## corundum (alumina), Co at an interstitial site, charge -1, atom: Al with 4 O at 1.77 to 2.02 Å and 1 Co at 2.07 Å, 2.1 Å from the defect
r2SCAN ΔSCF results
remark: such values missed their lab check, which had only other elements
binding-energy shift of the Al 2p photoemission peak from its position in the defect-free material: -1.97 eV
initial-state Al 2p binding-energy shift with respect to the pristine crystal: -1.42 eV
final-state term of the Al 2p CLS (referenced to the defect-free bulk): -0.55 eV

## a-HfO2/a-Al2O3 stack, Al atom (bonded to 3 O at 1.78 to 1.89 Å and 1 Hf at 3.10 Å; 1.4 Å from the defect's centre; at the interface) at an O vacancy (charge 0; 0.1 Å into the amorphous Al2O3 from the interface) in a stack
r2SCAN ΔSCF on HSE06 geometries results
remark: atoms' shifts narrowly missed their lab check; one small model of the interface; a lower structure may be missing; the frozen core made Al's shifts 12% off in test molecules
Al 2p binding energy shift with respect to the same atom without the defect: -0.99 eV

## a-ZrO2/a-Al2O3 stack, Al atom (bonded to 3 O at 1.86 to 1.90 Å and 1 Zr at 3.03 Å; 1.7 Å from the defect's centre; 1.7 Å into the amorphous Al2O3 from the interface) at an O vacancy (charge -1; spin moment 1 μB; 0.1 Å into the amorphous Al2O3 from the interface) in a stack
PBEsol ΔSCF on HSE06 geometries results
remark: atoms' shifts narrowly missed their lab check; one small model of the interface; the mean of any spin-split line; the frozen core made Al's shifts 12% off in test molecules
Al 2p binding energy shift with respect to the same atom without the defect: -1.38 eV

## hexagonal lanthanum oxide, Ge-Al pair (Ge_La–Al_La), charge -3, atom: Al with 4 O at 1.76 to 1.80 Å, part of the defect
r2SCAN ΔSCF results
remark: such values missed their lab check, which had only other elements
Al 2p BE shift referenced to the aluminum-on-lanthanum defect with charge 0: -0.46 eV
Al 2p initial-state CLS vs. Al_La (q = 0): -0.42 eV
final-state contribution to the Al 2p core-level shift relative to Al on the La site in charge state 0: -0.04 eV

## a-Al2O3/a-In3GaZn2O8 stack, Al atom (bonded to 4 O at 1.77 to 1.82 Å; 2.1 Å from the defect's centre; 2.8 Å into the amorphous Al2O3 from the interface) at an O vacancy (charge +2; 3.3 Å into the amorphous Al2O3 from the interface) in a stack
r2SCAN ΔSCF on HSE06 geometries results
remark: atoms' shifts narrowly missed their lab check; one small model of the interface; includes a wider rearrangement of the stack; the frozen core made Al's shifts 12% off in test molecules
Al 2p binding energy shift with respect to the same atom without the defect: 0.93 eV